Relaxed structures from a DFT study of an ordered monolayer of the thiol C18H38S (R-SH → RS* + ½ H2, R = octadecyl) on bare tetragonal W2N(001), of the β-Mo2N type

They can include metastable forms, forms that only their symmetry keeps from distorting, and reference structures, such as a clean host or a free molecule. Many lattices were held, and may come from another functional. Learned potentials proposed many of the starting structures, and made any amorphous part.

A slab (18 C, 37 H, 4 N, 1 S and 8 W atoms), relaxed in rev-vdW-DF2 with the first 6 atoms held:
68
Lattice="3.0256 -3.0256 0 3.0256 3.0256 0 0 0 48" pbc="T T F"
W 3.026 0 1
N 1.513 -1.513 1.143
W 0 0 1.286
W 1.513 1.513 2.96
N 3.026 0 3.103
W 1.513 -1.513 3.246
W 6.025 -0.009 5.149
N 1.517 1.497 5.069
W 3.029 -0.053 5.353
W 1.551 -1.451 7.047
W 1.597 1.345 7.158
N 5.954 -0.012 7.295
S 2.144 -0.128 9.138
H 5.866 -0.008 9.862
C 0.771 -0.207 10.377
H 3.781 1.772 10.725
H 3.976 -1.23 11.155
C 1.012 0.758 11.531
H 2.04 0.619 11.914
H 5.037 0.667 12.307
C 3.047 -2.473 12.681
H 3.125 2.534 13.041
H 3.145 -0.475 13.51
C 3.276 -1.519 13.854
H 4.329 -1.597 14.186
H 4.325 1.303 14.717
C 2.355 -1.779 15.047
H 5.531 0.208 15.401
H 2.408 0.225 15.863
C 2.572 -0.814 16.212
H 3.63 -0.861 16.533
H 3.635 1.982 17.096
C 1.668 -1.09 17.415
H 4.86 0.898 17.763
H 1.73 0.913 18.233
C 1.887 -0.127 18.582
H 2.944 -0.18 18.905
H 2.946 2.695 19.461
C 0.978 -0.398 19.781
H 4.15 1.583 20.12
H 4.095 -1.431 20.619
C 1.21 0.549 20.958
H 2.266 0.476 21.281
H 5.291 0.358 21.83
C 0.296 0.28 22.153
H 3.458 2.258 22.488
H 3.426 -0.757 22.998
C 3.559 -1.804 23.333
H 1.588 1.14 23.659
H 4.611 1.033 24.199
C 2.64 -2.071 24.525
H 5.8 -0.092 24.862
H 2.739 -0.082 25.372
C 2.873 -1.129 25.707
H 3.927 -1.209 26.035
H 3.923 1.699 26.565
C 1.951 -1.4 26.896
H 5.114 0.579 27.231
H 2.029 0.587 27.749
C 2.173 -0.46 28.08
H 3.227 -0.528 28.411
H 3.224 2.341 28.922
C 1.248 -0.746 29.264
H 4.422 1.234 29.593
H 1.286 1.246 30.162
C 1.45 0.194 30.452
H 2.474 0.117 30.854
H 0.75 -0.04 31.27

A slab (18 C, 37 H, 4 N, 1 S and 8 W atoms), relaxed in rev-vdW-DF2 with the first 6 atoms held:
68
Lattice="3.0256 -3.0256 0 3.0256 3.0256 0 0 0 48" pbc="T T F"
W 3.026 0 1
N 1.513 -1.513 1.143
W 0 0 1.286
W 1.513 1.513 2.96
N 3.026 0 3.103
W 1.513 -1.513 3.246
N 1.518 1.494 5.069
W 6.022 -0.008 5.153
W 3.029 -0.056 5.352
W 1.554 -1.455 7.046
W 1.601 1.34 7.157
N 5.959 -0.015 7.299
S 2.164 -0.13 9.128
H 5.891 -0.087 9.875
C 0.808 -0.232 10.383
H 3.871 1.756 10.755
H 3.898 -1.234 11.129
C 1.017 0.766 11.516
H 2.063 0.707 11.872
H 5.076 0.553 12.355
C 3.102 -2.517 12.697
H 3.259 2.499 13.059
H 3.118 -0.512 13.52
C 3.308 -1.548 13.861
H 4.372 -1.574 14.169
H 4.389 1.245 14.789
C 2.431 -1.855 15.074
H 5.616 0.116 15.375
H 2.541 0.105 15.996
C 2.707 -0.954 16.277
H 3.78 -1.032 16.541
H 3.82 1.873 17.281
C 1.868 -1.299 17.507
H 5.013 0.647 17.726
H 2.088 0.578 18.579
C 2.252 -0.503 18.754
H 3.34 -0.621 18.924
H 3.454 2.272 19.911
C 1.514 -0.948 20.017
H 4.642 0.979 20.112
H 3.145 -0.419 21.315
C 2.044 -0.303 21.297
H 1.855 0.789 21.281
H 4.623 1.007 22.513
C 1.477 -0.919 22.576
H 3.412 2.289 22.637
H 3.261 -0.508 23.711
C 2.165 -0.432 23.851
H 1.955 0.644 24.01
H 4.967 0.719 24.887
C 1.781 -1.23 25.097
H 3.724 1.907 25.3
H 3.663 -0.907 26.103
C 2.583 -0.852 26.342
H 2.385 0.205 26.608
H 5.497 0.222 27.257
C 2.298 -1.749 27.546
H 4.251 1.344 27.812
H 4.219 -1.482 28.501
C 3.147 -1.426 28.775
H 2.968 -0.377 29.082
H 3.047 2.65 29.636
C 2.881 -2.356 29.958
H 4.838 0.733 30.235
H 1.79 0.875 30.951
C 3.742 -2.062 31.186
H 3.568 -1.04 31.56
H 0.494 0.264 32.007

A slab (18 C, 37 H, 4 N, 1 S and 8 W atoms), relaxed in rev-vdW-DF2 with the first 6 atoms held:
68
Lattice="3.0256 -3.0256 0 3.0256 3.0256 0 0 0 48" pbc="T T F"
W 3.026 0 1
N 1.513 -1.513 1.143
W 0 0 1.286
W 1.513 1.513 2.96
N 3.026 0 3.103
W 1.513 -1.513 3.246
N 1.517 1.496 5.068
W 6.023 -0.008 5.154
W 3.031 -0.053 5.354
W 1.55 -1.454 7.051
W 1.597 1.337 7.158
N 5.953 -0.019 7.296
S 2.138 -0.103 9.146
H 2.834 2.76 9.859
C 0.757 -0.047 10.378
H 3.744 -2.027 10.726
H 4.021 0.981 11.16
C 1.013 -1.004 11.535
H 2.03 -0.827 11.936
H 2.003 1.995 12.293
C 3.026 2.191 12.67
H 3.029 -2.803 12.999
H 3.269 0.233 13.571
C 3.313 1.296 13.876
H 4.354 1.472 14.211
H 4.351 -1.695 14.746
C 2.369 1.534 15.055
H 5.427 -0.419 15.328
H 2.625 -0.377 16.054
C 2.713 0.701 16.29
H 3.779 0.869 16.544
H 3.824 -2.21 17.314
C 1.865 1.038 17.517
H 4.945 -0.896 17.692
H 2.163 -0.771 18.686
C 2.318 0.321 18.788
H 3.412 0.462 18.894
H 3.584 -2.402 20.033
H 4.764 -1.087 20.079
C 1.645 0.835 20.06
C 2.26 0.281 21.346
H 3.361 0.379 21.275
H 2.058 -0.805 21.43
H 4.955 -0.932 22.455
C 1.797 1.005 22.61
H 3.737 -2.175 22.762
H 3.649 0.669 23.658
C 2.564 0.599 23.867
H 2.369 -0.466 24.102
H 5.419 -0.496 24.812
C 2.245 1.466 25.084
H 4.198 -1.659 25.343
H 4.169 1.215 26.03
C 3.1 1.148 26.31
H 2.933 0.096 26.616
H 2.983 -2.928 27.176
C 2.835 2.073 27.497
H 4.796 -1.031 27.792
H 1.758 -1.156 28.413
C 3.72 1.792 28.711
H 3.573 0.744 29.037
H 3.589 -2.274 29.547
C 0.429 -0.293 29.886
H 5.419 -0.379 30.185
H 2.387 -0.441 30.843
C 1.32 -0.551 31.1
H 4.203 1.455 31.493
H 1.099 0.155 31.916

A slab (36 C, 74 H, 12 N, 2 S and 24 W atoms), relaxed in rev-vdW-DF2 with the first 18 atoms held:
148
Lattice="-3.0256 9.0769 0 -6.0513 0 0 0 0 48" pbc="T T F"
W -3.026 0 1
W -6.051 3.026 1
W -3.026 6.051 1
N -1.513 1.513 1.143
N -4.538 4.538 1.143
N -7.564 7.564 1.143
W 0 0 1.286
W -3.026 3.026 1.286
W -6.051 6.051 1.286
W -4.538 1.513 2.96
W -1.513 4.538 2.96
W -4.538 7.564 2.96
N -3.026 0 3.103
N -6.051 3.026 3.103
N -3.026 6.051 3.103
W -1.513 1.513 3.246
W -4.538 4.538 3.246
W -7.564 7.564 3.246
N -4.547 1.542 5.072
W -3.007 3.026 5.086
N -1.515 4.541 5.084
N -4.542 7.565 5.101
W -6.052 0.007 5.167
W -6.059 6.018 5.209
W -3.052 0.01 5.329
W -6.058 3.043 5.361
W -3.044 6.067 5.364
W -1.57 1.469 7.025
W -7.571 7.574 7.009
W -4.589 1.48 7.102
W -4.452 4.583 7.071
N -3.027 2.981 7.197
W -1.569 4.644 7.183
W -4.688 7.659 7.15
N -6.044 6.042 7.416
N -3.025 9.031 7.353
S -2.748 0.1 8.858
S -3.037 5.136 9.154
H -2.972 2.78 9.698
H -0.861 0.008 10.326
C -3.138 3.686 10.299
H -5.294 3.752 10.284
H -5.154 6.837 10.413
C -4.965 8.984 10.535
C -4.476 3.64 11.024
H -2.298 3.79 11.007
H -7.473 7.702 11.01
H -4.685 1.489 11.061
H -2.266 0.756 11.157
C -5.302 7.638 11.162
H -4.555 4.496 11.719
H -6.922 5.394 11.715
C -4.666 2.327 11.787
C -6.695 7.545 11.784
H -6.811 2.483 11.979
H -4.552 7.448 11.954
H -3.791 2.148 12.444
C -6.923 6.198 12.476
H -6.814 8.361 12.523
C -5.937 2.297 12.634
H -3.024 6.307 12.638
H -0.088 0.144 12.652
H -6.061 5.989 13.142
H -2.394 3.98 13.323
C -2.156 6.135 13.303
C -6.131 0.978 13.379
H -5.915 3.133 13.359
H -2.227 1.15 13.583
H -5.254 0.797 14.031
C -2.349 4.813 14.05
H -8.208 6.968 14.033
C -1.351 0.931 14.225
H -4.641 7.86 14.165
H -4.488 5.013 14.31
H -7.509 4.616 14.678
H -3.879 2.639 14.89
C -3.599 4.785 14.931
C -4.593 8.665 14.922
H -1.322 1.74 14.979
H -6.731 8.874 15.162
C -3.815 3.448 15.643
H -3.71 8.434 15.55
H -3.539 5.597 15.681
H -6.164 6.482 15.674
C -5.851 8.621 15.786
H -5.951 3.662 15.916
H -2.924 3.215 16.259
H -5.355 1.271 16.452
C -5.061 3.415 16.529
C -6.084 7.266 16.453
H -2.768 0.332 16.562
H -8.215 7.496 16.734
H -5.195 6.999 17.058
C -5.284 2.067 17.217
H -7.65 5.091 17.234
H -4.991 4.213 17.293
C -7.327 7.23 17.34
H -1.368 2.283 17.5
H -4.393 1.818 17.827
C -7.561 5.877 18.01
H -3.81 8.962 18.012
C -6.527 2.027 18.107
H -7.246 8.016 18.116
H -3.639 6.116 18.307
H -6.67 5.608 18.61
C -0.701 0.674 18.784
H -3.067 3.709 18.811
H -6.453 2.818 18.878
C -2.746 5.849 18.907
H -2.831 0.902 19.083
H -5.858 0.415 19.384
C -2.98 4.498 19.583
H -5.291 7.577 19.597
C -1.937 0.64 19.683
H -2.657 6.636 19.68
H -5.111 4.727 19.879
H -2.088 4.233 20.183
H -4.541 2.331 20.393
C -5.193 8.368 20.365
H -1.851 1.431 20.453
C -4.217 4.469 20.48
H -7.317 8.618 20.676
H -4.297 8.102 20.959
C -4.439 3.12 21.163
H -4.132 5.262 21.248
H -6.76 6.214 21.218
C -6.422 8.354 21.274
H -6.561 3.366 21.508
H -3.535 2.856 21.746
H -3.296 0.075 22.034
H -5.978 0.957 21.967
C -6.666 7.017 21.975
C -5.656 3.09 22.086
H -2.739 7.295 22.247
H -5.781 6.754 22.587
C -5.88 1.731 22.75
H -2.234 4.871 22.809
H -5.547 3.868 22.865
C -7.913 7.021 22.863
H -1.972 1.938 23.101
H -4.978 1.459 23.331
C -2.12 5.68 23.548
H -7.817 7.817 23.623
C -1.054 1.694 23.662
H -1.194 0.699 24.113
H -7.335 5.404 24.211
H -3.036 5.707 24.16
H -0.965 2.427 24.48

A slab (36 C, 74 H, 12 N, 2 S and 24 W atoms), relaxed in rev-vdW-DF2 with the first 18 atoms held:
148
Lattice="-3.0256 9.0769 0 -6.0513 0 0 0 0 48" pbc="T T F"
W -3.026 0 1
W -6.051 3.026 1
W -3.026 6.051 1
N -1.513 1.513 1.143
N -4.538 4.538 1.143
N -7.564 7.564 1.143
W 0 0 1.286
W -3.026 3.026 1.286
W -6.051 6.051 1.286
W -4.538 1.513 2.96
W -1.513 4.538 2.96
W -4.538 7.564 2.96
N -3.026 0 3.103
N -6.051 3.026 3.103
N -3.026 6.051 3.103
W -1.513 1.513 3.246
W -4.538 4.538 3.246
W -7.564 7.564 3.246
W -3.04 9.064 5.045
N -4.548 1.502 5.08
N -7.55 4.528 5.109
N -4.531 7.567 5.071
W -3.072 3.018 5.191
W -6.045 6.072 5.183
W -6.062 2.981 5.361
W -3.02 6.019 5.354
W -6.034 9.062 5.363
W -1.471 1.509 7.006
W -7.548 7.673 7.038
W -1.498 4.453 7.119
W -4.493 4.577 7.081
N -0.075 0.006 7.157
W -4.409 1.474 7.17
W -4.518 7.372 7.16
N -3.01 3.016 7.434
N -6.162 6.015 7.355
S -3.823 5.907 9.127
S -4.079 0.009 9.157
H -3.435 8.947 9.578
H -5.813 2.283 9.934
H -6.126 5.706 9.867
C -5.596 0.156 10.203
C -5.164 5.761 10.403
C -5.789 1.555 10.77
H -5.175 7.873 10.782
H -1.886 1.35 10.936
H -4.991 4.798 10.913
H -8.519 8.48 11.001
H -1.434 3.77 11.301
H -4.924 1.832 11.402
C -5.157 6.938 11.368
C -1.035 1.656 11.577
H -7.281 6.728 11.697
H -4.221 6.944 11.958
C -1.302 3.054 12.137
C -6.371 6.921 12.301
H -6.581 9.068 12.334
H -1.005 0.929 12.412
H -3.418 2.78 12.472
H -6.464 3.4 12.702
H -2.933 5.214 12.886
C -2.527 3.094 13.05
H -6.296 6.077 13.011
C -6.543 8.236 13.062
H -8.678 8.022 13.335
C -2.794 4.458 13.683
H -5.645 8.424 13.683
H -5.059 1.341 13.833
H -2.406 2.339 13.851
C -7.789 8.277 13.945
H -4.909 4.178 14.042
H -1.898 4.778 14.25
H -4.353 6.6 14.533
C -4.988 0.557 14.611
C -4.005 4.464 14.615
H -7.723 7.49 14.72
H -1.068 0.328 14.888
H -4.099 0.819 15.219
C -4.244 5.809 15.3
H -6.565 2.739 15.351
H -3.878 3.678 15.385
C -6.234 0.604 15.493
H -6.368 5.56 15.631
H -3.345 6.082 15.886
C -6.475 1.967 16.14
H -5.775 7.964 16.149
C -5.465 5.822 16.218
H -3.131 8.908 16.281
H -2.552 1.728 16.436
H -5.585 2.25 16.736
H -1.997 4.141 16.915
C -5.689 7.166 16.912
C -1.661 2.004 17.034
H -5.362 5.026 16.98
H -7.816 6.928 17.22
H -4.791 7.42 17.51
H -4.206 0.257 17.717
C -1.9 3.361 17.696
H -1.572 1.225 17.816
C -6.92 7.194 17.815
H -4.026 3.115 18.003
H -7.058 3.639 18.289
H -3.464 5.525 18.505
C -7.148 8.546 18.49
C -3.132 3.386 18.598
H -6.829 6.407 18.588
H -3.227 8.311 18.787
H -6.255 8.81 19.091
H -5.683 1.644 19.279
C -3.368 4.736 19.276
H -3.037 2.599 19.371
C -8.385 8.581 19.386
H -5.495 4.496 19.584
H -2.473 5.006 19.871
C -5.595 0.859 20.055
H -4.939 6.893 20.117
C -4.599 4.755 20.181
H -8.299 7.798 20.164
H -1.673 0.628 20.344
H -4.703 1.128 20.654
H -1.117 3.025 20.893
H -4.506 3.957 20.942
C -4.828 6.096 20.878
C -0.781 0.884 20.95
H -6.945 5.823 21.216
H -3.926 6.362 21.462
C -1.021 2.222 21.65
H -0.698 0.084 21.711
H -6.384 8.236 21.735
C -6.046 6.098 21.801
H -3.141 1.937 21.928
H -6.184 2.487 22.258
C -2.262 2.21 22.542
H -2.651 4.358 22.518
C -6.293 7.438 22.497
H -5.928 5.304 22.563
H -8.418 7.168 22.762
H -5.408 7.704 23.109
C -2.526 3.54 23.246
H -4.882 0.516 23.321
H -2.159 1.405 23.293
C -7.542 7.441 23.38
H -3.439 3.496 23.863
H -1.687 3.813 23.907
H -7.452 6.646 24.143
C -7.8 8.784 24.063
H -8.72 8.76 24.669
H -6.967 9.058 24.73
